Calculated properties

GGA-PBEsol run on rhombohedral barium titanate finished: average ε∞ = 5.573, n∞ (orientational average) = 2.361, double refraction (ne − no) = -0.146 [measured: BaTiO3 (P4mm): electronic permittivity 5.4, refractive index 2.39 (single crystal, wavelength not explicitly stated); BaTiO3 (phase not stated): size of the birefringence 0.061 (single crystal, at 546 nm, melt-grown, ferroelectric phase)]
GGA-PBEsol run on AuK2As in Cmcm, biaxially strained by +1% in the (001) plane (remark: doubtful) finished: average ε∞ = 7.748, n∞ (orientational average) = 2.784
PBE+D3(BJ) run on GaInS2 in P-6m2 (remark: doubtful) finished: average ε∞ = 6.812
PBEsol+D3(BJ) run on ferroelectric orthorhombic zirconia, biaxially strained by +3% in the (100) plane finished: average ε∞ = 5.596, n∞ (orientational average) = 2.366 [measured: unstrained ZrO2 (phase not stated): electronic permittivity 4.8 (from refractive index squared), refractive index 2.05 (at 525 nm, approximate, for 500-550 nm)]
GGA-PBEsol run on Al2GaAs3 in P3m1, -1.6% axial strain in the [1-100] direction (remark: doubtful) finished: average ε∞ = 10.89, n∞ (orientational average) = 3.300
GGA-PBE run on TaSbO5 in Pm, +3.6% axial strain in the [010] direction (remark: doubtful) finished: average ε∞ = 5.158, n∞ (orientational average) = 2.271
GGA-PBEsol run on zinc-blende ZnS finished: average ε∞ = 6.063, n∞ (orientational average) = 2.462, double refraction (ne − no) = 0.000 [measured: electronic permittivity 5.35 (zincblende), refractive index 2.4 (β); ZnS (wurtzite, P63mc): size of the birefringence 0.004 (single crystal, at 1400 nm)]
GGA-PBE run on LiScBi2O7 in C2 (remark: doubtful) finished: average ε∞ = 6.579, n∞ (orientational average) = 2.565